DFT results

When CsB3S5 [P-421m] is calculated with PBE, the E_form is -0.6 eV atom⁻¹.
We ran PBE on PbNi2F6 [Fm-3m] and found that its E_form is -1.9 eV atom⁻¹.